Task: estimate the DFT (PBEsol) result for the band of the O-H stretch of weakly hydrogen-bonded OH bonded to Si (the higher in wavenumber of 2 such; one mode per cell) at the reacting site after the step O-H* + MoCl5 → O-MoCl4* + HCl on α-cristobalite SiO2(101) surface with 4.9 single silanol groups per nm² (1.6 nm² surface cell) (remark: not checked against measurements; the product may have lower forms).
Answer: infrared intensity (per cell, field normal to the surface) 6.3 km/mol